First-principles data

1. O6RbTe2 in R-3m: r2SCAN meta-GGA B0 111 GPa
2. BeScAlO4 in Pnma, no spin: r²SCAN+U B0 210 GPa
3. MnTi in Pm-3m: r2SCAN meta-GGA B0 92 GPa
4. Fe3Rh2Ir3 in P4/mmm: r2SCAN meta-GGA B0 257 GPa
5. CaMgSn3O8 in P63mc: r2SCAN meta-GGA B0 118 GPa
6. Al2S4V in P-3m1: r²SCAN+rVV10 B0 43 GPa
7. hafnium pyrophosphate in P-1: r2SCAN meta-GGA B0 46 GPa
8. bismuth dioxide in C2/c: r²SCAN+rVV10 B0 93 GPa
9. FeGeS in Pmn2_1: r2SCAN meta-GGA B0 142 GPa
10. scheelite zirconium germanate: r²SCAN+rVV10 B0 234 GPa; vs expt.: bulk modulus = 238 GPa
11. B3RhV in Cmcm: r2SCAN meta-GGA B0 302 GPa
12. HfMg2O6Ti in R3: r2SCAN meta-GGA B0 166 GPa
13. AsIZn2 in Pna2_1: r²SCAN+rVV10 B0 42 GPa
14. GeN4ScTa in P4_1: r2SCAN meta-GGA B0 222 GPa
15. S2TeTm2 in Immm: r²SCAN+rVV10 B0 56 GPa
16. MnP-type iridium monosilicide in Pnma: r2SCAN meta-GGA B0 228 GPa
17. CsN2V in Cmce: r2SCAN meta-GGA B0 29 GPa
18. CaCu2H6K in Fm-3m: r2SCAN meta-GGA B0 73 GPa
19. Cu6HfITaTe7 in Cm: r²SCAN+rVV10 B0 35 GPa
20. Nb2CH in R-3m: r2SCAN meta-GGA B0 240 GPa
21. MgNb6O16 in Cm: DFT (PBEsol) B0 179 GPa
22. V4BP3 in P63/mmc: r2SCAN meta-GGA B0 193 GPa
23. Be2C3Si2 in I-4m2: r2SCAN meta-GGA B0 221 GPa
24. M-type yttrium tantalate: r2SCAN meta-GGA B0 163 GPa